First-principles data

| compound | system | functional | remark | result |
|---|---|---|---|---|
| bond cleavage in adsorbed HN(CH3)2 yielding N(CH3)2* + H* on the Mo/Si termination of tetragonal MoSi2(110) | - | rev-vdW-DF2 | not checked against measurements | reaction energy (each species adsorbed separately) 0.32 eV |
| ScF3(100), fivefold site | ligand transfer F* + AlCl(CH3)2 → CH3* + AlFCl(CH3), which hands CH3 to a top Sc atom (originally bonded to 5 F; already with 2 CH3 in place of as many F), 1.62 nm^2 surface supercell | rev-vdW-DF2//r2SCAN+rVV10 | r2SCAN+rVV10 missed its lab check on barriers; a lower path may exist; other bonds change too; the product has a lower form | overall barrier (largest rise from any state to a later one, desorption included) 3.49 eV |